DFT results

Ru at the Σ5 (210)[001] symmetric tilt grain boundary in fcc Ir, substituting for Ir, 3.03 solute atoms per nm²
functional: r2SCAN
remark: the solute's site lies off the boundary plane
minimum Ru-Ir distance: 2.59 Å
Bader-analysis charge state of the ruthenium solute (negative = electrons gained): 0.39 e
GB expansion along the plane normal, referenced to the clean GB: -0.02 Å